First-principles data

rev-vdW-DF2 predicts that Cu3Ba3Si2 (R-3m, rhombohedral) has a ρ_calc of 5.62 g/cm^3, an energy relative to the most stable decomposition products of -9 meV per atom and an electronic DOS g(EF) of 0.43 per eV per atom.

DFT (r2SCAN) predicts that Cu2Rh3Sb (P-3m1, trigonal) has a ρ_calc of 11.02 g/cm^3, an energy relative to the most stable decomposition products of 0 meV per atom, an atomisation energy per atom of 4.65 eV atom⁻¹ and an electronic DOS g(EF) of 0.66 per eV per atom.

DFT (r2SCAN) predicts that Sc2SbO (Pmmn) has a ρ_calc of 5.24 g/cm^3, an energy relative to the most stable decomposition products of 45 meV per atom, an atomisation energy per atom of 5.51 eV atom⁻¹ and an electronic DOS g(EF) of 0.40 per eV per atom.

r2SCAN+rVV10 gives PdY2Sb2 (P6_3mc, hexagonal) a ρ_calc of 6.95 g/cm^3, an energy relative to the most stable decomposition products of 42 meV per atom, an atomisation energy per atom of 5.01 eV atom⁻¹ and an electronic DOS g(EF) of 0.09 per eV per atom.

DFT (r2SCAN) predicts that InPdTb (P-62m, hexagonal) has a ρ_calc of 9.65 g/cm^3, an energy relative to the most stable decomposition products of -39 meV per atom and an electronic DOS g(EF) of 0.82 per eV per atom.

DFT (r2SCAN) predicts that ZnHg2S3 (Cmc2_1, orthorhombic) has a ρ_calc of 6.59 g/cm^3, an energy relative to the most stable decomposition products of 27 meV per atom and an atomisation energy per atom of 2.34 eV atom⁻¹.

r2SCAN+U predicts that CuVO7Se2 (P2_1/c, monoclinic) has a ρ_calc of 4.26 g/cm^3 and an energy relative to the most stable decomposition products of 4 meV per atom.

DFT (PBEsol) predicts that Ir3Sn7 (Im-3m) has a ρ_calc of 11.32 g/cm^3, an energy relative to the most stable decomposition products of -16 meV per atom and an electronic DOS g(EF) of 0.13 per eV per atom.

DFT (r2SCAN) predicts that CdPd2Ca2 (C2/c, monoclinic) has a ρ_calc of 5.95 g/cm^3, an energy relative to the most stable decomposition products of 12 meV per atom, an atomisation energy per atom of 3.36 eV atom⁻¹ and an electronic DOS g(EF) of 0.46 per eV per atom.

DFT (r2SCAN) predicts that RhFeLaSi2 (P4/nmm, tetragonal) has a ρ_calc of 6.77 g/cm^3, an energy relative to the most stable decomposition products of 17 meV per atom, an atomisation energy per atom of 5.49 eV atom⁻¹ and an electronic DOS g(EF) of 0.39 per eV per atom.

r2SCAN+rVV10 predicts that zinc-blende BP has a ρ_calc of 2.99 g/cm^3, an energy relative to the most stable decomposition products of -303 meV per atom and an atomisation energy per atom of 5.41 eV atom⁻¹. Measurements on BP (F-43m) find a density of 2.97 g/cm³ (cubic) and a cohesive energy of 5.2 eV per atom (zincblende).

rev-vdW-DF2 predicts that NdB (Cmcm, orthorhombic) has a ρ_calc of 6.39 g/cm^3, an energy relative to the most stable decomposition products of 39 meV per atom and an electronic DOS g(EF) of 0.74 per eV per atom.

r2SCAN+rVV10 predicts that SnCdTl2Te4 (I-42m, tetragonal) has a ρ_calc of 7.31 g/cm^3, an energy relative to the most stable decomposition products of -17 meV per atom and an atomisation energy per atom of 2.82 eV atom⁻¹.

r2SCAN+U predicts that UAgF6 (P4_2/mcm, tetragonal) has a ρ_calc of 5.98 g/cm^3 and an energy relative to the most stable decomposition products of -55 meV per atom.

DFT (r2SCAN) gives ordered Zr0.75Ti0.25N (R-3m, rhombohedral) a ρ_calc of 6.86 g/cm^3, an energy relative to the most stable decomposition products of 48 meV per atom, an atomisation energy per atom of 7.02 eV atom⁻¹ and an electronic DOS g(EF) of 0.34 per eV per atom.

DFT (r2SCAN) gives Au5Cu6Si (Immm, orthorhombic) a ρ_calc of 13.60 g/cm^3, an energy relative to the most stable decomposition products of 34 meV per atom, an atomisation energy per atom of 3.79 eV atom⁻¹ and an electronic DOS g(EF) of 0.26 per eV per atom.

DFT (r2SCAN) gives Mo2Si (Fddd, orthorhombic) a ρ_calc of 8.44 g/cm^3, an energy relative to the most stable decomposition products of 41 meV per atom, an atomisation energy per atom of 5.63 eV atom⁻¹ and an electronic DOS g(EF) of 0.52 per eV per atom.

DFT (r2SCAN) gives Hg2AgBS4 (I-4, tetragonal) a ρ_calc of 6.45 g/cm^3, an energy relative to the most stable decomposition products of 49 meV per atom and an atomisation energy per atom of 2.98 eV atom⁻¹.

DFT (r2SCAN) gives YPdGa (Pnma) a ρ_calc of 7.49 g/cm^3, an energy relative to the most stable decomposition products of -44 meV per atom, an atomisation energy per atom of 4.63 eV atom⁻¹ and an electronic DOS g(EF) of 0.56 per eV per atom.

r2SCAN+U predicts that VSc3O6 (R-3, rhombohedral) has a ρ_calc of 4.07 g/cm^3 and an energy relative to the most stable decomposition products of 3 meV per atom.

r2SCAN+rVV10 gives BeAg2SiS4 (I-4, tetragonal) a ρ_calc of 4.19 g/cm^3, an energy relative to the most stable decomposition products of -4 meV per atom and an atomisation energy per atom of 4.08 eV atom⁻¹.

DFT (r2SCAN) gives InCo2Y2 (Cmmm, orthorhombic) a ρ_calc of 6.48 g/cm^3, an energy relative to the most stable decomposition products of 14 meV per atom, an atomisation energy per atom of 4.35 eV atom⁻¹ and an electronic DOS g(EF) of 0.50 per eV per atom.

r2SCAN+rVV10 predicts that Bi4Ba8OF2 (I4/mmm, tetragonal) has a ρ_calc of 6.30 g/cm^3 and an atomisation energy per atom of 4.22 eV atom⁻¹.

DFT (r2SCAN) gives Zr4SiC3 (Cmcm, orthorhombic) a ρ_calc of 6.21 g/cm^3, an energy relative to the most stable decomposition products of 120 meV per atom, an atomisation energy per atom of 7.16 eV atom⁻¹ and an electronic DOS g(EF) of 0.15 per eV per atom.